formula & space group & system & method & remark & substitution energy [eV] \\
\hline
hexagonal Na$_4$CaCS & P$\bar{6}$m2 & $\mathrm{P_{S}}$ defect, 1 out of 4 & LDA & doubtful: it includes the strain energy of another functional's geometry & 2.7 \\
tetragonal AISe & - & $\mathrm{Sn_{In}}$ defect, 1 out of 8 & PET-OMat-S+D3(BJ) (machine-learned potential) & - & 0.8 \\
tetragonal zinc orthosilicate & I$\bar{4}$2d & $\mathrm{Cu_{Zn}}$ defect, 1 out of 8 & PET-OMat-S (machine-learned potential) & - & 2.5 \\
hexagonal HfSTe & P$\bar{6}$m2 & $\mathrm{Sb_{S}}$ defect, 1 out of 8 & vdW-DF2 & doubtful: it includes the strain energy of another functional's geometry & 2.1 \\
4H-stannic sulfide & P6$_3$mc & $\mathrm{P_{S}}$ defect (site 2 of 2), 1 out of 16 & PBE+D3(BJ) & - & 2.2 \\
orthorhombic chromium monoboride & - & $\mathrm{P_{B}}$ defect, 1 out of 12 & r²SCAN & doubtful: it includes the strain energy of another functional's geometry & 1.6 \\
tetragonal ThTc$_2$Si$_2$ & I4/mmm & $\mathrm{La_{Th}}$ defect, at a (001) biaxial strain of +1.6% (ordered structure's axes), site fraction 1/5 & BLYP & doubtful: it includes the strain energy of another functional's geometry & 0.3 \\
HfZrS2Se2 & P-3m1 & As substituting for S, 1 in 8 & LDA & doubtful: it includes the strain energy of another functional's geometry & 2.5 \\
hexagonal TaMoS$_4$ & P$\bar{6}$m2 & $\mathrm{P_{S}}$ defect (next to 3 Mo), 1 out of 36 & PET-OMAD-S (machine-learned potential) & doubtful: it includes the strain energy of another functional's geometry & 1.3 \\
Ge3Si3N8 & R3 & C substituting for N (next to 3 Si), 1 in 16 & AM05 & doubtful: it includes the strain energy of another functional's geometry & 2.9 \\
calcite-type aluminium orthoborate & R$\bar{3}$c & $\mathrm{Sn_{Al}}$ defect, 1 out of 8 & r²SCAN & doubtful: it includes the strain energy of another functional's geometry & 6.7 \\
trigonal trigermanium tetranitride & P31c & $\mathrm{S_{N}}$ defect (site 3 of 4), 1 out of 16 & r2SCAN+D3(BJ) & doubtful: it includes the strain energy of another functional's geometry & 2.7 \\
monoclinic SnGeSiN$_4$ & Pm & $\mathrm{In_{Sn}}$ defect (site 1 of 2), 1 out of 4 & r²SCAN & - & 1.6 \\
tetragonal YRu$_2$Si$_2$ & I4/mmm & $\mathrm{Zr_{Y}}$ defect, 1 out of 5 & WC & doubtful: it includes the strain energy of another functional's geometry & 0.7 \\
rock-salt SrTe & Fm-3m & Zn substituting for Sr, 1 in 16 & GGA-PBEsol & - & 3.9 \\
VSe2 & P-3m1 & Cl substituting for Se, under +1.5% of biaxial strain in the (0001) plane, 1 in 16 & PBE+D3(BJ) & - & -0.8 \\
tetragonal tungsten silicide & - & $\mathrm{Mo_{W}}$ defect, 1 out of 9 & PET-MAD-S 1.6 (machine-learned potential) & - & -0.4 \\
rhombohedral SnSb$_2$Se$_2$Te$_2$ & R3m & $\mathrm{Al_{Sn}}$ defect, 1 out of 4 & r²SCAN & doubtful: it includes the strain energy of another functional's geometry & -0.1 \\
trigonal NiCuAl$_3$ & P$\bar{3}$m1 & $\mathrm{Au_{Cu}}$ defect, 1 out of 6 & SCAN & doubtful: it includes the strain energy of another functional's geometry & -0.7 \\
titanium(III) nitride & - & $\mathrm{Ta_{Ti}}$ defect, 1 out of 16 & TPSS & doubtful: it includes the strain energy of another functional's geometry & 1.7 \\
monoclinic Ga$_2$AlAsSb$_2$ & P2$_1$ & $\mathrm{Ge_{Ga}}$ defect (next to 4 Sb), 1 out of 8 & GGA-PBEsol & doubtful & 0.8 \\
trigonal InAlN$_2$ & P3m1 & $\mathrm{Hg_{Al}}$ defect (site 1 of 3), 1 out of 9 & PET-OMat-S+D3(BJ) (machine-learned potential) & - & 5.2 \\
Ti3IrSi4 & Pm & Ge substituting for Si (site 1 of 4), 1 in 16 & PET-OMat-S (machine-learned potential) & - & 0.5 \\
monoclinic SnGe$_3$C$_4$ & Pm & $\mathrm{Li_{Ge}}$ defect (site 1 of 3), 1 out of 12 & GGA-PBEsol & doubtful: it includes the strain energy of another functional's geometry & 0.8 \\
Bi$_{2}$K & I4$_{1}$/amd & Rb atom occupying a K lattice site, under +3.6% of biaxial strain in the (001) plane, 1 in 8 & GGA-PBEsol & - & 0.0 \\
Al5BN6 & R3 & Ge substituting for B, 1 in 4 & r²SCAN & - & 3.3 \\
trigonal GaAl$_2$N$_3$ & P3m1 & $\mathrm{S_{N}}$ defect (site 5 of 6), 1 out of 24 & WC & doubtful: it includes the strain energy of another functional's geometry & 3.6 \\
orthorhombic SnSi$_3$Ge$_4$ & Amm2 & $\mathrm{Sb_{Sn}}$ defect, 1-in-4 doping, with -2% equibiaxial strain parallel to (001) & PET-MAD-S 1.6 (machine-learned potential) & - & 0.3 \\
BiSbSe3 & R3m & Pb substituting for Sb, 1 in 7 & PET-OMat-S+D3(BJ) (machine-learned potential) & - & -0.4 \\
tetragonal Cs$_2$SnBrI$_5$ & I4mm & $\mathrm{Nb_{Sn}}$ defect, 1 out of 4 & MACE-MPA-0+D3(BJ) (machine-learned potential) & - & -0.5 \\
tetragonal CdHgBr$_4$ & P$\bar{4}$m2 & $\mathrm{Se_{Br}}$ defect (next to 2 Hg), 1-in-16 doping, with +0.75% equibiaxial strain parallel to (001) & PET-OMat-S+D3(BJ) (machine-learned potential) & - & 1.8 \\
C15 TaCo$_2$ & - & $\mathrm{Fe_{Co}}$ defect, 1 out of 16 & PET-OMat-S (machine-learned potential) & - & 0.1 \\